Relaxed structures from a DFT study of a Ga vacancy near the interface of HfO2 on GaN(0001)

They can include metastable forms and reference structures, such as a clean host or a free molecule. Learned potentials proposed many of the starting structures, and made any amorphous part.

A periodic cell (Ga74H4Hf36N75O73, charge -2, net moment 1 μB), relaxed in HSE06:
262
Lattice="11.4785 0 0 -0.4415 11.47 0 0.3635 -0.1144 23.3649" pbc="T T T"
N 6.723 0.42 0.083
N 8.946 2.598 0.068
N 5.784 3.377 0.055
N 2.565 3.98 0.099
N 10.97 4.722 0.128
N 4.889 6.388 0.111
N 1.835 7.026 0.149
N 10.248 7.871 0.101
N 0.991 10.249 0.106
N 0.577 1.59 0.157
N 6.999 8.636 0.211
N 4.166 9.341 0.214
N 8.006 5.638 0.272
N 9.329 10.928 0.329
N 3.665 0.978 0.356
Ga 4.374 4.565 0.729
Ga 0.552 8.428 0.724
Ga 8.819 9.081 0.745
Ga 8.486 0.846 0.803
Ga 10.732 2.909 0.826
Ga 7.549 3.786 0.788
Ga 1.255 5.257 0.813
Ga 9.833 6.103 0.837
Ga 2.793 10.593 0.768
Ga 5.391 1.628 0.866
Ga 2.241 2.204 0.909
Ga 3.552 7.603 0.912
Ga 5.838 10.078 0.858
Ga 6.63 6.859 0.958
Ga -0.334 11.394 0.992
N 4.455 4.572 2.695
N 1.347 5.316 2.746
N 0.512 8.389 2.713
N 8.88 9.136 2.731
N 2.726 10.659 2.746
N 8.471 0.765 2.759
N 5.384 1.544 2.787
N 2.267 2.26 2.823
N 10.681 3.005 2.77
N 7.579 3.813 2.751
N 9.775 6.101 2.781
N 3.575 7.615 2.828
N 5.822 9.978 2.805
N 6.662 6.857 2.853
N -0.369 11.412 2.869
Ga 6.712 0.281 3.44
Ga 3.593 0.993 3.371
Ga 8.919 2.539 3.433
Ga 5.794 3.339 3.399
Ga 11.089 4.792 3.424
Ga 8.019 5.586 3.438
Ga 1.79 7.088 3.425
Ga 10.223 7.892 3.394
Ga 7.129 8.666 3.426
Ga 4.048 9.417 3.42
Ga 0.975 10.142 3.435
Ga 9.324 10.919 3.433
Ga 0.515 1.755 3.541
Ga 2.697 4.057 3.465
Ga 4.881 6.318 3.452
N 3.794 0.801 5.274
N 5.807 3.324 5.349
N 2.755 4.223 5.309
N 6.711 0.242 5.379
N 0.368 1.713 5.38
N 8.875 2.545 5.385
N 11.085 4.82 5.377
N 8.014 5.6 5.386
N 4.94 6.373 5.387
N 1.791 7.137 5.376
N 10.205 7.881 5.361
N 7.126 8.652 5.377
N 4.042 9.395 5.373
N 0.937 10.155 5.384
N 9.306 10.897 5.376
Ga 11.539 0.006 5.999
Ga 8.485 0.746 6.01
Ga 5.406 1.548 5.998
Ga 10.705 3.015 6.027
Ga 7.57 3.813 6.003
Ga 4.435 4.565 5.988
Ga 1.403 5.287 5.995
Ga 9.789 6.094 6.013
Ga 6.681 6.876 6.015
Ga 3.573 7.603 5.995
Ga 0.482 8.384 6.024
Ga 8.885 9.146 6.028
Ga 5.802 9.926 6.004
Ga 2.684 10.638 6.029
N 5.392 1.494 7.924
N 4.496 4.573 7.944
N 11.526 -0.033 7.966
N 8.467 0.721 7.974
N 10.661 3.047 8.02
N 7.579 3.8 7.962
N 1.376 5.335 7.981
N 9.773 6.101 7.982
N 6.678 6.875 7.981
N 3.578 7.62 7.968
N 0.481 8.382 7.99
N 8.886 9.149 7.991
N 5.801 9.91 7.958
N 2.715 10.661 7.962
N 2.289 2.248 8.1
Ga 3.596 1.018 8.524
Ga 0.567 1.755 8.54
Ga 5.795 3.277 8.541
Ga 2.716 4.002 8.492
Ga 6.69 0.218 8.584
Ga 8.898 2.506 8.575
Ga 11.101 4.836 8.624
Ga 8.003 5.593 8.584
Ga 4.901 6.343 8.589
Ga 1.814 7.107 8.596
Ga 10.194 7.877 8.645
Ga 7.123 8.659 8.634
Ga 4.04 9.402 8.593
Ga 0.933 10.187 8.57
Ga 9.356 10.926 8.633
N 6.706 0.194 10.537
N 3.675 0.98 10.489
N 5.814 3.246 10.476
N 2.771 4.058 10.491
N 7.979 5.585 10.543
N 0.938 10.193 10.513
N 0.545 1.751 10.602
N 8.888 2.481 10.564
N 4.884 6.353 10.568
N 1.795 7.118 10.599
N 10.186 7.877 10.611
N 7.114 8.671 10.593
N 4.032 9.405 10.556
N 9.376 10.924 10.608
N 11.1 4.856 10.655
Ga 2.371 2.264 11.036
Ga 7.547 3.78 11.048
Ga 10.676 3.023 11.06
Ga 4.518 4.523 11.11
Ga 1.468 5.274 11.118
Ga 6.665 6.889 11.141
Ga 0.468 8.446 11.118
Ga 2.711 10.713 11.084
Ga 11.577 -0.021 11.246
Ga 8.447 0.666 11.154
Ga 5.401 1.48 11.177
Ga 3.564 7.647 11.182
Ga 9.705 6.115 11.295
Ga 8.877 9.156 11.338
Ga 5.771 9.933 11.258
O 10.592 2.809 12.93
O 7.514 3.684 12.927
H 8.843 9.243 12.897
O 2.511 11.003 12.88
O 5.4 1.254 12.992
O 2.523 2.376 13.004
O 4.801 4.221 12.951
O 2.048 5.267 12.955
O 6.409 6.891 12.993
O 0.628 8.623 13.002
O 0.331 0.064 13.136
O 8.317 0.607 13.089
O 9.268 6.242 13.077
O 3.391 7.863 13.081
O 5.648 9.914 13.126
Hf 0.717 1.932 13.931
Hf 8.818 2.469 13.888
Hf 1.538 7.046 13.888
Hf 6.423 5.093 14.082
Hf 3.912 0.827 14.158
Hf 5.139 8.033 14.179
Hf 3.328 4.336 14.321
Hf 1.222 10.202 14.334
O 4.697 6.035 14.615
Hf 6.867 11.091 14.597
O 11.439 5.994 14.697
Hf 9.428 6.182 15.008
O 6.8 9.015 14.993
O 1.857 0.815 15.148
O 8.988 4.094 15.051
O 1.48 3.411 15.181
O 3.066 10.474 15.193
O 10.454 1.831 15.352
O 2.414 5.908 15.425
O 7.733 1.711 15.494
O 3.972 2.523 15.46
O 1.455 8.277 15.483
O 5.567 0.379 15.556
O 7.432 6.286 15.563
O 6.021 4.089 15.78
O 11.318 10.15 15.799
O 8.529 10.739 15.867
O 4.281 8.387 16.111
O 9.679 7.939 16.233
Hf 0.698 4.942 16.322
Hf 10.724 0.189 16.655
Hf 6.016 2.223 16.69
Hf 7.834 8.88 16.666
Hf 9.38 3.137 16.889
O 9.985 5.257 16.863
Hf 4.19 10.394 16.866
Hf 2.518 2.213 17.041
Hf 2.978 7.128 16.996
Hf -0.008 8.582 17.178
O 6.224 10.156 17.166
O 4.655 5.863 17.312
O 2.433 4.343 17.355
Hf 6.679 5.459 17.414
O 0.725 6.587 17.505
O 0.849 1.189 17.553
O 7.546 3.45 17.573
O 11.389 3.577 17.58
O 3.548 0.522 17.721
O 6.911 7.502 17.891
O 2.049 8.891 17.872
O 9.805 1.435 18.025
O 4.426 2.828 18.107
O 10.619 10.201 18.179
O 6.118 0.919 18.344
O 8.19 9.577 18.68
Hf 3.828 4.736 18.801
O 8.414 5.81 18.822
Hf 10.381 5.642 18.858
O 4.408 9.852 18.863
O 3.068 6.716 19.059
O 10.461 7.664 19.113
Hf 11.53 2.26 19.188
O 5.868 4.851 19.246
Hf 6.373 10.568 19.183
O 2.116 2.74 19.318
Hf 4.349 1.162 19.615
O 10.093 3.739 19.629
Hf 7.89 7.594 19.72
Hf 2.848 8.905 19.726
Hf 9.651 10.476 19.945
O 11.406 0.559 20.304
O 8.366 0.169 20.436
O 6.425 8.912 20.445
O 2.333 10.675 20.394
O 5.726 0.074 20.744
O 5.567 2.509 20.687
O 1.377 5.11 20.779
O 1.357 7.872 20.863
O 3.913 4.696 20.951
O 9.041 8.733 20.986
O 10.071 5.907 21.06
O 4.002 7.905 21.128
Hf 6.161 4.411 21.164
O 6.888 6.459 21.182
O 11.156 9.865 21.244
O 2.963 1.477 21.302
O 11.666 2.843 21.28
O 7.943 3.423 21.262
Hf 10.844 7.832 21.312
Hf 2.131 3.332 21.45
Hf 7.11 1.351 21.51
Hf 2.648 6.426 21.466
Hf 1.44 -0.062 21.629
Hf 10.006 3.929 21.678
Hf 5.773 8.023 22.09
H 8.266 5.761 22.648
H 3.973 0.969 22.706
H 9.786 10.811 22.684

A periodic cell (Ga74H4Hf36N75O73, charge -3), relaxed in HSE06:
262
Lattice="11.4785 0 0 -0.4415 11.47 0 0.3635 -0.1144 23.3649" pbc="T T T"
N 6.718 0.442 0.072
N 8.94 2.641 0.12
N 5.752 3.427 0.079
N 4.878 6.424 0.143
N 10.256 7.891 0.081
N 0.984 10.297 0.121
N 0.598 1.668 0.179
N 2.565 4.012 0.18
N 10.959 4.74 0.209
N 1.85 7.067 0.181
N 7.008 8.656 0.198
N 4.164 9.372 0.2
N 3.647 1.027 0.334
N 8.002 5.66 0.259
N 9.351 10.969 0.329
Ga 0.553 8.461 0.706
Ga 8.833 9.106 0.712
Ga 8.48 0.875 0.787
Ga 7.521 3.819 0.791
Ga 4.357 4.607 0.766
Ga 1.255 5.304 0.843
Ga 9.825 6.14 0.836
Ga 5.839 10.096 0.843
Ga 2.799 10.636 0.765
Ga 5.379 1.662 0.857
Ga 10.724 2.943 0.878
Ga 3.552 7.648 0.93
Ga 0.13 -0.004 1.011
Ga 2.253 2.245 0.982
Ga 6.633 6.884 0.959
N 8.464 0.786 2.737
N 7.572 3.85 2.749
N 4.449 4.602 2.731
N 0.509 8.418 2.7
N 8.885 9.161 2.706
N 2.739 10.691 2.732
N 5.386 1.569 2.774
N 1.354 5.35 2.778
N 9.765 6.138 2.781
N 3.582 7.647 2.84
N 5.828 9.998 2.789
N 0.084 0.008 2.914
N 2.276 2.281 2.888
N 10.701 3.009 2.853
N 6.666 6.883 2.852
Ga 6.702 0.302 3.433
Ga 8.892 2.559 3.398
Ga 5.789 3.355 3.401
Ga 11.086 4.84 3.408
Ga 8.017 5.614 3.442
Ga 1.796 7.127 3.422
Ga 10.227 7.927 3.387
Ga 7.134 8.693 3.414
Ga 4.055 9.45 3.426
Ga 0.998 10.165 3.405
Ga 9.311 10.942 3.388
Ga 3.617 1.005 3.493
Ga 2.7 4.082 3.505
Ga 4.886 6.35 3.457
Ga 0.569 1.797 3.653
N 3.717 0.889 5.342
N 8.825 2.555 5.344
N 5.803 3.326 5.343
N 0.967 10.156 5.346
N 9.282 10.902 5.328
N 6.742 0.247 5.365
N 2.73 4.223 5.362
N 11.077 4.875 5.355
N 8.018 5.614 5.39
N 4.947 6.372 5.388
N 1.802 7.161 5.373
N 10.216 7.915 5.356
N 7.134 8.66 5.366
N 4.063 9.376 5.368
N 0.347 1.743 5.582
Ga 5.351 1.515 5.944
Ga 10.555 3.127 5.948
Ga 11.052 11.354 5.912
Ga 8.476 0.756 6
Ga 7.538 3.828 6.002
Ga 4.443 4.566 5.974
Ga 1.397 5.337 5.987
Ga 9.784 6.139 6.015
Ga 6.683 6.89 6.012
Ga 3.591 7.616 5.993
Ga 0.504 8.406 6.019
Ga 8.878 9.156 6.023
Ga 5.806 9.944 5.989
Ga 2.743 10.704 5.97
Ga 0.682 1.82 7.632
N 11.57 -0.027 7.876
N 5.445 1.505 7.892
N 10.69 3.093 7.931
N 4.544 4.584 7.927
N 5.83 9.924 7.949
N 2.741 10.659 7.929
N 8.514 0.744 7.958
N 7.621 3.806 7.959
N 1.389 5.364 7.967
N 9.802 6.122 7.98
N 6.708 6.891 7.974
N 3.606 7.622 7.966
N 0.506 8.409 7.982
N 8.919 9.183 7.984
N 2.28 2.261 8.447
Ga 3.694 0.97 8.471
Ga 5.836 3.275 8.533
Ga 2.768 4.105 8.482
Ga 6.736 0.232 8.573
Ga 8.966 2.517 8.576
Ga 11.126 4.844 8.627
Ga 8.03 5.605 8.58
Ga 4.938 6.357 8.596
Ga 1.837 7.138 8.596
Ga 10.221 7.901 8.641
Ga 7.154 8.677 8.631
Ga 4.067 9.408 8.582
Ga 0.963 10.223 8.553
Ga 9.417 10.97 8.624
N 3.752 0.96 10.437
N 6.761 0.203 10.52
Ga 2.333 2.247 10.52
N 5.855 3.243 10.464
N 2.825 4.109 10.457
N 8.013 5.591 10.529
N 4.057 9.409 10.546
N 0.956 10.22 10.496
N 8.968 2.494 10.558
N 11.136 4.86 10.649
N 4.922 6.356 10.568
N 1.824 7.132 10.584
N 10.218 7.889 10.603
N 7.151 8.673 10.585
N 9.435 10.951 10.595
Ga 7.591 3.781 11.037
Ga 4.562 4.515 11.128
Ga 1.508 5.282 11.116
Ga 0.504 8.461 11.109
Ga 2.738 10.729 11.067
Ga 8.495 0.682 11.16
Ga 5.441 1.48 11.178
Ga 10.721 3.051 11.172
Ga 6.702 6.889 11.156
Ga 3.596 7.649 11.181
Ga 5.804 9.941 11.241
Ga 11.614 -0.031 11.325
N 0.679 1.813 11.28
Ga 9.732 6.126 11.292
Ga 8.911 9.174 11.322
O 2.457 11.057 12.845
O 7.53 3.671 12.89
O 2.079 5.258 12.935
H 8.871 9.272 12.88
O 5.518 1.176 12.989
O 4.882 4.245 12.956
O 6.445 6.857 13.001
O 0.659 8.609 12.985
O 8.372 0.623 13.082
O 2.838 2.439 13.138
O 10.584 2.933 13.072
O 9.257 6.257 13.063
O 3.407 7.84 13.073
O 5.676 9.899 13.094
O 0.257 -0.036 13.239
Hf 0.908 1.932 13.581
Hf 8.819 2.477 13.934
Hf 1.543 7.019 13.895
Hf 3.965 0.806 14.106
Hf 6.49 5.058 14.121
Hf 5.139 7.963 14.189
Hf 3.354 4.249 14.289
Hf 1.195 10.199 14.341
Hf 6.85 11.079 14.55
O 4.741 6.02 14.635
O 11.416 5.977 14.649
O 1.423 3.369 15.043
Hf 9.4 6.203 15.004
O 6.757 9.016 14.986
O 1.886 0.857 15.074
O 8.727 4.157 15.067
O 3.054 10.439 15.15
O 2.41 5.855 15.407
O 7.623 1.687 15.469
O 10.272 1.897 15.465
O 4.08 2.446 15.481
O 1.4 8.258 15.478
O 5.563 0.28 15.562
O 7.402 6.384 15.63
O 5.98 4.091 15.819
O -0.127 10.203 15.851
O 8.494 10.709 15.881
O 4.232 8.314 16.125
Hf 0.676 4.854 16.236
O 9.676 7.941 16.228
Hf 10.646 0.214 16.64
Hf 5.989 2.168 16.69
Hf 7.764 8.777 16.664
O 9.975 5.247 16.771
Hf 4.17 10.309 16.833
Hf 2.509 2.063 16.861
Hf 9.317 3.139 16.915
Hf 2.93 7.032 17.025
O 2.402 4.138 17.225
Hf -0.008 8.569 17.168
O 6.198 10.062 17.191
Hf 6.569 5.422 17.441
O 4.53 5.763 17.355
O 0.741 6.509 17.43
O 0.823 1.264 17.572
O 7.469 3.403 17.604
O 11.29 3.658 17.649
O 3.486 0.393 17.69
O 2.044 8.824 17.887
O 6.805 7.461 17.963
O 9.776 1.448 18.062
O 4.27 2.661 18.189
O 10.612 10.202 18.172
O 6.099 0.86 18.346
O 8.406 5.794 18.732
O 8.2 9.497 18.662
Hf 3.662 4.556 18.837
Hf 10.375 5.599 18.779
O 4.387 9.866 18.881
O 2.948 6.583 19.121
O 10.588 7.614 19.076
Hf 11.503 2.324 19.226
O 5.752 4.737 19.249
Hf 6.389 10.498 19.169
O 1.902 3.2 19.506
Hf 4.332 0.969 19.604
O 10.033 3.764 19.665
Hf 7.873 7.519 19.747
Hf 2.841 8.867 19.732
Hf 9.667 10.451 19.92
O 11.439 0.552 20.278
O 8.374 0.125 20.407
O 2.39 10.675 20.399
O 6.451 8.879 20.461
O 5.517 2.404 20.731
O 5.748 -0.022 20.756
O 1.396 7.919 20.911
O 9.074 8.689 20.938
O 3.82 4.653 20.997
O 9.944 5.942 21.023
O 4.027 7.898 21.098
O 2.84 1.513 21.173
Hf 6.073 4.319 21.159
O 1.194 5.208 21.171
O 6.83 6.399 21.172
O 11.166 9.845 21.221
O 11.508 2.806 21.349
O 7.892 3.372 21.274
Hf 10.873 7.784 21.271
Hf 7.105 1.288 21.477
Hf 2.663 6.407 21.498
Hf 1.443 -0.072 21.594
Hf 1.965 3.347 21.585
Hf 9.924 3.966 21.699
Hf 5.76 8.011 22.093
H 8.235 5.79 22.639
H 3.944 1.04 22.688
H 9.832 10.859 22.686

A periodic cell (Ga74H4Hf36N75O73, charge +4, net moment 1 μB), relaxed in HSE06:
262
Lattice="11.4785 0 0 -0.4415 11.47 0 0.3635 -0.1144 23.3649" pbc="T T T"
N 6.691 0.456 0.096
N 2.552 4.013 0.148
N 10.228 7.884 0.077
N 0.965 10.271 0.135
N 8.893 2.655 0.155
N 5.71 3.437 0.167
N 10.966 4.78 0.208
N 4.854 6.435 0.193
N 1.826 7.043 0.17
N 6.971 8.669 0.225
N 7.975 5.673 0.295
N 4.128 9.387 0.263
N 9.277 10.95 0.315
N 3.686 0.986 0.384
Ga 0.523 8.415 0.688
Ga 8.797 9.076 0.69
Ga 8.447 0.881 0.798
N 0.391 1.716 0.787
Ga 2.276 2.229 0.804
Ga 7.478 3.842 0.8
Ga 4.328 4.629 0.778
Ga 1.257 5.287 0.833
Ga 9.8 6.157 0.823
Ga 2.771 10.63 0.807
Ga 5.384 1.673 0.908
Ga 3.526 7.651 0.931
Ga 5.812 10.113 0.861
Ga 10.553 3.107 0.951
Ga 6.599 6.891 0.971
Ga -0.414 11.307 0.969
N 0.503 8.397 2.719
N 8.857 9.156 2.716
N 8.432 0.793 2.772
N 2.266 2.281 2.832
N 7.547 3.853 2.783
N 4.387 4.602 2.806
N 1.361 5.307 2.835
N 9.758 6.134 2.797
N 5.801 10.011 2.816
N 2.703 10.741 2.829
N 5.33 1.576 2.864
N 10.619 3.063 2.944
N 6.637 6.881 2.876
N 3.554 7.669 2.862
N 11.062 11.392 2.924
Ga 0.487 1.755 3.017
Ga 6.668 0.302 3.444
Ga 8.828 2.558 3.438
Ga 5.773 3.38 3.408
Ga 11.07 4.877 3.443
Ga 8.001 5.628 3.439
Ga 1.792 7.11 3.414
Ga 10.204 7.928 3.372
Ga 7.101 8.691 3.403
Ga 4.035 9.465 3.422
Ga 0.975 10.131 3.417
Ga 9.244 10.922 3.397
Ga 3.556 1.06 3.478
Ga 2.67 4.019 3.473
Ga 4.858 6.371 3.452
N 6.647 0.288 5.386
N 8.876 2.534 5.395
N 5.832 3.358 5.359
N 11.099 4.859 5.4
N 8.02 5.634 5.394
N 4.871 6.364 5.398
N 1.831 7.035 5.383
N 10.216 7.934 5.354
N 7.088 8.675 5.365
N 3.992 9.503 5.382
N 0.956 10.147 5.374
N 9.268 10.947 5.357
N 3.44 1.312 5.534
N 2.728 3.752 5.539
Ga 8.413 0.756 6.047
Ga 5.372 1.608 6.01
N 2.425 2.339 6.048
Ga 7.548 3.87 6.019
Ga 4.504 4.568 6.031
Ga 9.761 6.188 6.036
Ga 6.653 6.893 6.019
Ga 3.572 7.673 6.014
Ga 0.518 8.31 6.031
Ga 8.83 9.13 6.035
Ga 5.777 9.959 6.013
Ga 2.669 10.776 6.034
Ga 10.402 3.305 6.142
Ga 1.393 5.252 6.064
Ga 10.984 11.087 6.077
N 2.392 2.323 7.576
N 11.56 0.001 7.902
N 5.441 1.532 7.92
N 7.635 3.828 7.949
N 4.547 4.613 7.944
N 5.818 9.935 7.947
N 2.727 10.712 7.944
N 8.489 0.74 7.971
N 10.698 3.07 7.98
N 1.407 5.34 7.987
N 9.804 6.127 7.981
N 6.703 6.906 7.968
N 3.593 7.66 7.959
N 0.505 8.396 7.968
N 8.914 9.183 7.976
Ga 3.672 1.032 8.463
Ga 0.602 1.782 8.456
Ga 5.855 3.313 8.545
Ga 2.79 4.083 8.489
Ga 6.713 0.225 8.596
Ga 8.895 2.506 8.614
Ga 8.024 5.629 8.6
Ga 4.933 6.403 8.602
Ga 1.849 7.141 8.619
Ga 7.139 8.69 8.647
Ga 4.067 9.433 8.6
Ga 0.975 10.181 8.579
Ga 11.127 4.894 8.677
Ga 10.214 7.908 8.666
Ga 9.352 10.949 8.665
N 3.646 1.04 10.373
N 0.616 1.777 10.429
N 5.855 3.283 10.441
N 2.792 4.032 10.414
N 6.725 0.215 10.519
N 8.926 2.491 10.549
N 8.004 5.605 10.532
N 4.9 6.384 10.548
N 4.052 9.438 10.54
N 0.951 10.195 10.483
N 11.134 4.862 10.645
N 1.821 7.123 10.575
N 10.211 7.893 10.608
N 7.141 8.704 10.585
N 9.409 10.956 10.596
Ga 10.721 3.022 11.034
Ga 2.728 10.743 11.034
Ga 5.413 1.52 11.089
Ga 2.391 2.281 11.093
Ga 7.583 3.801 11.052
Ga 4.556 4.552 11.082
Ga 1.51 5.282 11.116
Ga 6.691 6.918 11.133
Ga 0.495 8.445 11.136
Ga 11.616 -0.001 11.222
Ga 8.459 0.674 11.176
Ga 3.583 7.675 11.189
Ga 9.724 6.131 11.304
Ga 8.904 9.173 11.349
Ga 5.791 9.962 11.277
O 2.505 11.037 12.808
O 5.366 1.312 12.871
O 10.653 2.748 12.873
O 7.56 3.663 12.905
O 4.861 4.257 12.891
O 2.115 5.253 12.914
H 8.892 9.278 12.9
O 2.5 2.392 12.968
O 6.444 6.916 12.964
O 0.671 8.579 13
O 0.372 0.082 13.089
O 8.334 0.596 13.084
O 9.283 6.225 13.069
O 3.409 7.855 13.062
O 5.669 9.944 13.129
Hf 8.866 2.452 13.865
Hf 1.573 6.997 13.922
Hf 0.728 1.912 13.97
Hf 6.504 5.127 14.032
Hf 3.978 0.795 14.082
Hf 5.15 8.032 14.159
Hf 3.415 4.333 14.285
Hf 1.282 10.16 14.307
O 4.755 6.035 14.589
Hf 6.953 11.025 14.626
O 0.016 5.928 14.697
O 6.871 8.961 14.931
O 9.014 4.082 15.017
Hf 9.49 6.171 15.003
O 1.94 0.793 15.144
O 3.155 10.407 15.069
O 1.532 3.364 15.217
O 4.037 2.515 15.332
O 10.525 1.815 15.358
O 5.63 0.378 15.456
O 7.851 1.702 15.511
O 2.476 5.809 15.456
O 1.522 8.258 15.467
O 7.485 6.3 15.579
O 6.061 4.084 15.688
O -0.053 10.155 15.816
O 8.623 10.661 15.859
O 4.329 8.344 16.093
O 9.739 7.908 16.23
Hf 0.732 4.884 16.372
Hf 10.735 0.113 16.638
Hf 6.048 2.222 16.57
Hf 7.847 8.743 16.625
O 10.021 5.23 16.823
Hf 4.259 10.348 16.755
Hf 2.568 2.122 16.863
Hf 9.338 3.126 16.85
Hf 3.014 7.088 17.012
O 6.303 10.179 17.041
Hf 0.062 8.523 17.181
O 4.584 5.718 17.295
Hf 6.617 5.419 17.365
O 0.896 6.572 17.402
O 7.534 3.455 17.521
O 2.335 4.104 17.531
O 3.605 0.475 17.573
O 0.866 1.303 17.622
O 11.319 3.697 17.821
O 4.523 2.816 17.93
O 6.783 7.467 17.858
O 2.087 8.883 17.875
O 9.773 1.384 18.01
O 10.628 10.151 18.181
O 6.181 0.92 18.273
O 8.174 9.467 18.634
Hf 3.823 4.622 18.848
O 8.379 5.817 18.765
O 4.483 9.806 18.75
Hf 10.308 5.487 18.87
O 3.122 6.698 19.099
O 10.716 7.499 19.086
Hf 6.404 10.54 19.094
Hf 11.285 2.151 19.187
O 5.87 4.785 19.255
Hf 4.45 1.194 19.403
O 9.806 3.591 19.649
Hf 7.719 7.521 19.702
Hf 2.933 8.95 19.68
O 2.8 2.571 19.763
Hf 9.6 10.357 19.921
O 11.384 0.457 20.307
O 2.508 10.863 20.291
O 8.371 0.098 20.407
O 6.406 8.94 20.464
O 5.73 0.042 20.639
O 5.47 2.463 20.762
O 1.357 5.163 20.833
O 1.418 8.02 20.884
O 9.039 8.533 20.852
O 3.934 4.778 21.029
O 10.031 5.795 21.053
O 4.011 7.986 21.145
O 11.603 2.912 21.175
Hf 6.09 4.377 21.18
O 6.788 6.441 21.216
Hf 10.874 7.706 21.195
O 7.846 3.321 21.341
O 11.016 9.752 21.294
Hf 2.673 6.486 21.431
Hf 7.067 1.271 21.459
Hf 2.12 3.38 21.456
Hf 0.999 11.154 21.468
Hf 9.893 3.865 21.651
Hf 5.759 8.053 22.105
O 2.035 1.442 22.17
H 4.048 0.902 22.733
H 8.235 5.79 22.67
H 9.739 10.846 22.669
